First-principles data

Within DFT-r2SCAN, La4Sn2O (I4/mmm) is found to have a formation energy of -1.50 eV atom⁻¹.
Pt10NiPd (P2/m) was studied in mBEEF (remark: doubtful: it includes the strain energy of another functional's geometry), where its formation energy equals -0.01 eV atom⁻¹.
Within DFT-r2SCAN, CuHgInTe3 (Cm) is found to have a cell volume per atom of 32.0 A^3/atom.
Within DFT-r2SCAN, Mo2W2PdPt7 (Pmm2) (-0.75% biaxial strain in the (001) plane) is found to have a density of states within about 0.4 eV of the Fermi energy of 0.533 states/eV per atom, an E(ε) − E(0) of 3.250 meV per atom and a ⟨σ∥⟩ (tension positive) of -4.569 GPa.
Within PBEsol+DMFT, ScHfIrCo (F-43m) (-2% biaxial strain in the (110) plane) is found to have a calculated bandgap energy of 0.00 eV.
Within DFT (LDA), A15 Mo3Sn (Pm-3n) is found to have a formation energy of -0.01 eV atom⁻¹.
Within DFT-PBEsol, Ir3Co4 (R3m) (remark: without LO-TO splitting) is found to have a highest phonon wavenumber at q = 0 (without LO–TO splitting) of 286 cm-1.
TiGa2F8 (C2/m) was studied in DFT-PBEsol, where its calculated minimum direct band gap equals 2.126 eV.
Within DFT-HSE06, Ba5Sb2OTe (P4/mmm) is found to have a calculated minimum direct band gap of 1.104 eV.
Sc5Cu4Al (P4/mmm) was studied in OFR2 (remark: doubtful: it includes the strain energy of another functional's geometry), where its formation energy equals -0.31 eV atom⁻¹.
Within DFT-PBEsol, FePt2Pd (Pmmm) is found to have a density of 16.22 g/cm^3, an average nearest-neighbour interatomic distance of 2.677 Å, a unit-cell edge length a of 2.709 Å, a b lattice parameter of 3.803 Å, a unit-cell parameter c of 5.489 Å and a mean Pd-site bond distance (CN = 12) of 2.729 Å.
Within PET-OMAD-S (machine-learned potential), Pb3Sn2S3Te2 (R3m) is found to have a bulk modulus B0 of 47 GPa.